{"formula": "As2CdCs4", "sg": "R-3m, rhombohedral", "xc": "GGA-PBEsol", "Debye characteristic temperature from elastic data [K]": 108.6}
{"formula": "AlWZr2", "sg": "P4/mmm, tetragonal", "case": "using the Ti2WAl cell parameters", "xc": "r²SCAN", "Debye characteristic temperature from elastic data [K]": 383.5}
{"formula": "Ni3Y2", "sg": "Cmce, orthorhombic", "case": "using the Sc2Ni3 cell parameters", "xc": "r²SCAN", "Debye characteristic temperature from elastic data [K]": 321.1}
{"formula": "AlO6ScY2", "sg": "R-3, rhombohedral", "xc": "GGA-PBEsol", "Debye characteristic temperature from elastic data [K]": 585.6}
{"formula": "CY2", "sg": "R-3m, rhombohedral", "xc": "GGA-PBEsol", "Debye characteristic temperature from elastic data [K]": 284.6}
{"formula": "B4HfTi2", "sg": "Immm, orthorhombic", "xc": "HSE", "Debye characteristic temperature from elastic data [K]": 849.7}
{"formula": "AuTi2Zr2", "sg": "Cmmm, orthorhombic", "xc": "GGA-PBEsol", "Debye characteristic temperature from elastic data [K]": 285.7}
{"formula": "Al3AsBP3", "sg": "P3m1, trigonal", "xc": "HSE", "Debye characteristic temperature from elastic data [K]": 537.0}
{"formula": "Ag3NO3Se", "sg": "R3c, rhombohedral", "xc": "GGA-PBEsol", "Debye characteristic temperature from elastic data [K]": 164.0}
{"formula": "AgGaS2", "sg": "P-4m2", "xc": "GGA-PBEsol", "Debye characteristic temperature from elastic data [K]": 261.5, "experimental value": "AgGaS2 (I-42d): Debye temperature = 255 K (T → 0 K)"}
{"formula": "BiCa2O6Sb", "sg": "C2/m, monoclinic", "xc": "GGA-PBEsol", "Debye characteristic temperature from elastic data [K]": 407.5}
{"formula": "wurtzite HgS", "xc": "vdW-DF3-opt1", "Debye characteristic temperature from elastic data [K]": 151.4, "experimental value": "HgS (phase not stated): Debye temperature = 152 K (calorimetric, extrapolated to 0 K)"}